1. W2Zr2SeTe7 [Pm]: rev-vdW-DF2 ΔEf -0.4 eV/atom
2. In2AlAs3 [P-3m1]: PBEsol ΔEf -0.1 eV/atom
3. ordered PdGe0.25Si0.75 [R3]: LDA (remark: doubtful: it includes the strain energy of another functional's geometry) ΔEf -0.4 eV/atom
4. Mo3RuCN3 [P3m1]: SevenNet-l3i5 (machine-learned potential) ΔEf -0.1 eV/atom